Calculated properties

crystal & symmetry & method & remark & formation energy [eV per atom] & measured \\
\hline
trigonal TiTaNbMo$_{6}$ & P312 & DFT (r2SCAN) & - & -0.11 & - \\
rhombohedral Ga$_{3}$AlN$_{3}$P & R3m & DFT (r2SCAN) & - & -0.58 & - \\
monoclinic Na$_{2}$SnGeF$_{4}$Br$_{2}$ & Pm & PET-MAD-S 1.6 (machine-learned potential) & - & -2.14 & - \\
monoclinic Ge$_{2}$STe & P2$_{1}$/m & rSCAN & doubtful: it includes the strain energy of another functional's geometry & -0.08 & - \\
orthorhombic TaNbNi & Fddd & DFT (PBEsol) & - & -0.20 & - \\
K5LiSb2 & R-3m & r²SCAN+D3(BJ)-ATM+SOC & doubtful: it includes the strain energy of another functional's geometry & -0.58 & - \\
triclinic ordered AgBTe0.25S0.25Se1.5 & P1 & DFT (LDA) & doubtful: it includes the strain energy of another functional's geometry & -0.03 & - \\
orthorhombic Cu$_{2}$GeTe$_{3}$ & Cmc2$_{1}$ & AM05 & doubtful: it includes the strain energy of another functional's geometry & -0.01 & Cu2GeTe3 (phase not stated): formation enthalpy -92 kJ/mol (298 K, EMF) \\
monoclinic BaCuBiTe$_{3}$ & P2$_{1}$/m & hybrid DFT (HSE06) & - & -0.84 & - \\
monoclinic SrY$_{2}$F$_{8}$ & C2 & hybrid DFT (HSE06) & - & -4.22 & - \\
trigonal ScAl$_{5}$N$_{6}$ & P31m & DFT (LDA) & doubtful: it includes the strain energy of another functional's geometry & -1.94 & - \\
Zr2Sb & I4/mmm & r²SCAN+SOC & doubtful: it includes the strain energy of another functional's geometry & -0.75 & - \\